At the PBE+D3(BJ) level, a sheet of Hf2Te3S3 in Pm (1 layer) (remark: doubtful) shows a cleavage energy of 0.37 J/m2.
At the PET-MAD-S 1.6 (machine-learned potential) level, a (110) slab of indium monophosphide (8.4-Å-thick slab) shows a surface energy of 0.71 J/m2. When the (110) surface of InP (F-43m) is measured, the surface energy is 0.86 J/m² (single crystal, (110) face, indentation bend fracture).